Calculated properties

Formula & Space group & Case & Theory & Remark & Result \\
\hline
Zn(NO$_{3}$)$_{2}$(110) slab & Pa$\bar{3}$ & - & DFT-r2SCAN & - & γ$_{surf}$ 0.3 J/m2 \\
LuPt$_{2}$B & P6$_{2}$22 & - & DFT-r2SCAN & - & heat of formation -1.1 eV atom⁻¹ \\
SrPdIn$_{4}$ & Cmcm & element: In & r2SCAN, initial state alone & - & mean initial-state E$_{B}$(In 3d5/2) 443.71 eV; maximum In 3d5/2 BE difference between sites (initial-state estimate) 0.07 eV \\
RaV4O10 & P-1 & - & r2SCAN+U & the magnetic order is undecided & maximum magnetic moment on an individual atom 0.67 μB; volume magnetization μ$_{0M}$ 0.11 T; magnetic energy difference ΔE = E$_{other}$ − E$_{FM}$ (lowest-energy other order) 0.0 meV per magnetic atom \\
MgGa$_{5}$ & P$\bar{6}$2m & - & DFT-r2SCAN & - & mean atomic volume 18 A^3/atom \\
LaAs$_{2}$P$_{3}$ & P2$_{1}$/m & - & DFT-HSE06 & - & calculated smallest direct gap 0.87 eV; calculated electronic band gap E$_{g}$ with SOC included 0.06 eV; mass density 4.65 g/cm3; formation energy with respect to competing phases 19 meV atom⁻¹ \\
NdTa$_{2}$N$_{4}$ & Pnma & - & DFT-r2SCAN & - & mean atomic volume 12 A^3/atom \\
Mn$_{5}$Os$_{3}$ & Cmmm & - & DFT-r2SCAN & - & shear modulus 108 GPa; Young modulus 271 GPa \\